DFT results

1. monoclinic GdNbO4(010) on top of TiO2(100) [P42/mnm]: r2SCAN+rVV10 with HSE06 band edges (remark: 4f levels left out) valence-band offset (film minus the substrate) -0.500 eV, conduction-band offset (film minus the substrate) 1.31 eV
2. cubic HfO2(111) on top of orthorhombic Pb3O4(110): r2SCAN+rVV10 with HSE06 band edges valence-band offset (film minus the substrate) -1.26 eV, conduction-band offset (film minus the substrate) 2.43 eV
3. trigonal Mg3Nb6O11(11-20) on top of cubic ZnTe(110): r2SCAN+rVV10 with HSE06 band edges valence-band offset (film minus the substrate) 0.678 eV, conduction-band offset (film minus the substrate) -0.174 eV
4. tetragonal InGaSb2(100) [zincblende (110)] on top of rhombohedral MgPSe3(0001): r2SCAN+rVV10 with HSE06 band edges valence-band offset (film minus the substrate) 2.25 eV, conduction-band offset (film minus the substrate) -0.642 eV
5. tetragonal SnO2(101) on top of rhombohedral KBrO3(11-20): r2SCAN+rVV10 with HSE06 band edges valence-band offset (film minus the substrate) 0.191 eV, conduction-band offset (film minus the substrate) -1.74 eV
6. Fm-3m RbH(110) on Pnma CaTiO3(100): r2SCAN+rVV10 with HSE06 band edges valence-band offset (film minus the substrate) 0.957 eV, conduction-band offset (film minus the substrate) 0.933 eV
7. Fddd Ag2SeO4(011) on Pnma SrZrO3(001): r2SCAN+rVV10 with HSE06 band edges valence-band offset (film minus the substrate) -0.402 eV, conduction-band offset (film minus the substrate) -3.67 eV
8. R-3m Bi2Te2Se(0001) on P63mc CdS(11-20), fit 3: r2SCAN+rVV10 with HSE06 band edges valence-band offset (film minus the substrate) 1.06 eV, conduction-band offset (film minus the substrate) -0.837 eV
9. cubic GaSb(110) on top of cubic SrTiO3(110), coincidence cell 2: r2SCAN+rVV10 with HSE06 band edges valence-band offset (film minus the substrate) 2.79 eV, conduction-band offset (film minus the substrate) 0.0725 eV
10. cubic CaF2(111) on top of rhombohedral GeSb2Te4(0001), coincidence cell 2: r2SCAN+rVV10 with HSE06 band edges valence-band offset (film minus the substrate) -5.23 eV, conduction-band offset (film minus the substrate) 4.04 eV
11. tetragonal InGaAs2(112) [zincblende (110)] on top of orthorhombic Ca2SnO4(010): r2SCAN+rVV10 with HSE06 band edges valence-band offset (film minus the substrate) 2.65 eV, conduction-band offset (film minus the substrate) -1.26 eV
12. cubic NaH(100) on top of cubic BaSnO3(100): r2SCAN+rVV10 with HSE06 band edges valence-band offset (film minus the substrate) 1.88 eV, conduction-band offset (film minus the substrate) 4.19 eV
13. cubic BeS(110) on top of rhombohedral ZnTiO3(0001): r2SCAN+rVV10 with HSE06 band edges valence-band offset (film minus the substrate) -0.282 eV, conduction-band offset (film minus the substrate) -0.964 eV
14. tetragonal HfSiO4(100) on top of cubic ErNiSb(100): r2SCAN+rVV10 with HSE06 band edges (remark: 4f levels left out) valence-band offset (film minus the substrate) -4.91 eV, conduction-band offset (film minus the substrate) 1.99 eV
15. hexagonal AlN(10-10) on top of cubic AgSbF6(100): r2SCAN+rVV10 with HSE06 band edges valence-band offset (film minus the substrate) 2.04 eV, conduction-band offset (film minus the substrate) 4.34 eV
16. cubic GaP(110) on top of cubic RaF2(110), coincidence cell 3: r2SCAN+rVV10 with HSE06 band edges valence-band offset (film minus the substrate) 2.43 eV, conduction-band offset (film minus the substrate) -3.16 eV